- reaction MoO2I2* + B* → MoO2I* + BI* on the Mo(110) surface: harmonic transition-state theory on RPBE//rev-vdW-DF2 log10 of the forward rate constant in s⁻¹ at 200 °C, per site at unit coverages 1.9, log10 of the forward rate constant in s⁻¹ at 300 °C, per site at unit coverages 3.8, log10 of the forward rate constant in s⁻¹ at 400 °C, per site at unit coverages 5.2
- Y-doped wurtzite Al0.67Sc0.33N with Y on 4.17% of cation sites, stress-free, one quasi-random Al30Sc16Y2N48 cell, single domain: LDA (remark: the same calculation in r2SCAN+rVV10 missed its lab check) 33 component of the piezoelectric strain tensor d 39.5 pm/V, 31 component of the piezoelectric strain tensor d -14.0 pm/V, 15 component of the piezoelectric strain tensor d -2.6 pm/V, d33,f with in-plane substrate clamping, along c 17.09 pm/V
- fully strained (unrelaxed in-plane) epitaxial V layer on Ni(111): rev-vdW-DF2 (remark: the same calculation in r2SCAN+rVV10 missed its lab check on wetting) formation energy per atom of monolayer 1 relative to the unstrained bulk metal (negative = wetting) 0.32 eV, film growth energy per atom for monolayer 2, referenced to the relaxed bulk metal 0.14 eV, film growth energy per atom for monolayer 3, referenced to the relaxed bulk metal 0.25 eV, change in surface energy on adding the first monolayer, relative to the bulk metal 0.98 J/m2, burial energy per atom of the first monolayer, below the substrate's top layer -0.58 eV
- melt-quenched amorphous InGaZnO4 (quench rate 3 K/ps), O atom (bonded to 2 Ga and 1 Zn; 3.87 Å from the defect) at interstitial H (charge +1; as a hydroxyl; nearest metals Zn at 2.4 Å, Zn at 2.5 Å, In at 2.7 Å, Ga at 2.7 Å and Zn at 2.8 Å): HSE06 on r²SCAN geometries (remark: such values missed their lab check; a learned potential made the glass; includes a lasting rearrangement of the glass) ¹⁷O C_Q 3.89 MHz
- α-AlF3(01-12) decorated with a single added AlF3 unit, reaction Al* + 3 F* + 2 H(Me2amd)(g) → AlF(Me2amd)2(g) + 2 HF(g) (Me2amd = N,N'-dimethylacetamidinate) at the added Al atom (originally bonded to 5 F), 1.92 nm² cell: HSE06-D3(BJ)//r²SCAN+rVV10 (remark: r2SCAN+rVV10 missed its lab check on which materials etch) overall reaction energy, normalised to the number of atoms removed 3.26 eV
- reaction TaCp(CO)3* → TaCp(CO)2* + CO* on Si-terminated TaSi2(10-12): harmonic transition-state theory on optB88-vdW//rev-vdW-DF2 (remark: the same calculation in rev-vdW-DF2 missed its lab check on barriers; the surface itself rearranges; the barrier may be far too high, as the path may not begin at the reactant's lowest pose; an earlier saddle may be higher) lg(k_fwd/s⁻¹) at 200 °C 4.7, lg(k_fwd/s⁻¹) at 300 °C 6.3, lg(k_fwd/s⁻¹) at 400 °C 7.4, log10 of the reverse reaction rate per site in s⁻¹ at unit coverages and 300 °C 0.9
- gaseous Ni(CO), name: carbonylnickel: ωB97M-V//ωB97X-D3(BJ) energy of the relaxed cation relative to the cation at the neutral geometry -0.38 eV, anion relaxation energy (E_relaxed − E_neutral geometry) -0.02 eV
- substitutional N at the O site in an amorphous HfO2 stack between Ti3AlC(001) electrodes, 1.6 Å from the electrode's outer plane at interface 1, at a site bonded to 1 Al + 2 Hf, 7.2×10¹³ per cm²: r2SCAN (remark: one site in one model; not checked against measurements) defect formation energy for electrons exchanged with the electrode Fermi level, with respect to N2 and O2 molecules 2.87 eV
- gaseous Zr(SH)3⁺, singlet, cation of: tris(sulfanyl)zirconium: ωB97X-D3(BJ) Hirshfeld atomic charge of Zr 0.86 e, Hirshfeld charge of each hydrosulphide ligand 0.05 e
- amorphous In-Ga-Zn oxide (In:Ga:Zn = 4:1:1), O atom (bonded to 2 In and 2 Ga; 2.59 Å from the defect) at an O vacancy holding one H (charge +1; as H on metal; the missing O was bonded to 3 In and 1 Ga; nearest metals In at 2.2 Å, In at 2.3 Å, Zn at 2.8 Å, In at 2.8 Å and Ga at 3.3 Å): r2SCAN (remark: not checked against measurements; a learned potential made the glass; without the cell's charged background, about 0.2 eV higher per unit of positive charge; with the core hole its sign may differ) initial-state O 1s binding energy relative to the average for oxygen in the defect-free film 0.44 eV, defect-induced initial-state shift in the O 1s binding energy of the same atom -0.14 eV
- clean ruthenium (0001) surface, reaction HfCpCl3 → C5H4Cl3Hf* + H* (by C-H scission; HfCpCl3 = trichloro(cyclopentadienyl)hafnium) at a full inhibitor layer of (dimethylamino)trimethylsilane (bound by SiMe3(NMe2) → SiC5H14N* + ½ H2; 1.9 per nm²), 1.57 nm² cell: r²SCAN+rVV10 (remark: not checked against measurements; the inhibitors move aside, over an unknown barrier; the top may be a constrained point on the way into the layer) apparent barrier (transition state vs. separated reactants) 0.29 eV, ΔETS, inhibited minus uninhibited surface, each at its best site 2.81 eV
- amorphous SiO2 with 4.1 OH per nm², reaction O-[C5H13O2Si]* + Ru(EtCp)2 → O-Ru(EtCp)* + [C5H13O2Si]EtCp (Ru(EtCp)2 = bis(ethylcyclopentadienyl)ruthenium) at a full inhibitor layer of trimethoxy(propyl)silane (bound by Si(nPr)(OMe)3 + H* → SiC5H13O2* + CH4O; 2.8 per nm²), 1.45 nm² cell, gas at 10 Pa: transition-state theory on HSE06-D3(BJ)//r²SCAN+rVV10 (remark: not checked against measurements; from a constrained structure, not a true saddle; one patch of a glass that a learned potential made; the slab has a lower form; with estimated vibrations) activation energy of the reaction from the adsorbed state, from the local Arrhenius slope at 250 °C 6.09 eV, common logarithm of the forward reaction rate coefficient (per second, from the adsorbed state) at 250 °C -47.6, base-10 logarithm of the reactive sticking coefficient, 250 °C -60.6